DFT results

At the the study of doping limits (r2SCAN+rVV10, against HSE06's band edges) level, cubic Mg$_3$CdSe$_4$ (space group P$\bar{4}$3m) shows a p-type pinning level E$_{pin}$ − E$_{VBM}$ of 0.26 eV, an n-type Fermi-level pinning position below the conduction band edge of -0.26 eV and a larger of the n-type and p-type doping limits of 0.26 eV.
According to the study of doping limits (r2SCAN+rVV10, against HSE06's band edges), orthorhombic AgCdGaTe$_3$ (space group C222) has a p-type pinning level E$_{pin}$ − E$_{VBM}$ of 0.15 eV and an n-type Fermi-level pinning position below the conduction band edge of 0.24 eV.
At the the study of doping limits (r2SCAN+rVV10, against HSE06's band edges) level, tetragonal MgZnSi$_2$P$_4$ (space group I$\bar{4}$) shows a p-type pinning level E$_{pin}$ − E$_{VBM}$ of 0.52 eV and an n-type Fermi-level pinning position below the conduction band edge of -0.17 eV.
At the the study of doping limits (r2SCAN, against HSE06's band edges) level, monoclinic Ga$_2$Si$_2$O$_7$ (space group C2/c) shows a p-type pinning level E$_{pin}$ − E$_{VBM}$ of 1.46 eV and an n-type Fermi-level pinning position below the conduction band edge of 0.74 eV.
According to the study of doping limits (r2SCAN, against HSE06's band edges), monoclinic KCdB$_3$O$_6$ (space group C2/c) has a p-type pinning level E$_{pin}$ − E$_{VBM}$ of 1.74 eV.
According to the study of doping limits (r2SCAN, against HSE06's band edges), wurtz-stannite Ag$_2$CdGeS$_4$ has a p-type pinning level E$_{pin}$ − E$_{VBM}$ of 0.21 eV and an n-type Fermi-level pinning position below the conduction band edge of 0.36 eV.
According to the study of doping limits (r2SCAN+rVV10, against HSE06's band edges), antimonselite (antimony selenide) has a p-type pinning level E$_{pin}$ − E$_{VBM}$ of 0.09 eV and an n-type Fermi-level pinning position below the conduction band edge of 0.33 eV.
At the the study of doping limits (r2SCAN, against HSE06's band edges) level, tetragonal MgZn$_4$Se$_5$ (space group I$\bar{4}$) shows a p-type pinning level E$_{pin}$ − E$_{VBM}$ of -0.25 eV and an n-type Fermi-level pinning position below the conduction band edge of -0.09 eV.
According to the study of doping limits (r2SCAN, against HSE06's band edges), Y3InO6 (space group Ia-3) has a p-type pinning level E$_{pin}$ − E$_{VBM}$ of 0.79 eV, an n-type Fermi-level pinning position below the conduction band edge of 0.02 eV and a lower of the n-type and p-type doping limits of 0.02 eV.
According to the study of doping limits (r2SCAN, against HSE06's band edges), trigonal CsK$_2$Sc(PO$_4$)$_2$ (space group P$\bar{3}$m1) has a p-type pinning level E$_{pin}$ − E$_{VBM}$ of 0.44 eV.
At the the study of doping limits (r2SCAN, against HSE06's band edges) level, monoclinic PbZrO$_4$ (space group P2/c) shows a p-type pinning level E$_{pin}$ − E$_{VBM}$ of 0.98 eV and an n-type Fermi-level pinning position below the conduction band edge of -0.01 eV.
At the the study of doping limits (r2SCAN+rVV10, against HSE06's band edges) level, CdGa4As4S (space group R3m) shows a p-type pinning level E$_{pin}$ − E$_{VBM}$ of -0.23 eV, an n-type Fermi-level pinning position below the conduction band edge of -0.08 eV and a larger of the n-type and p-type doping limits of -0.08 eV.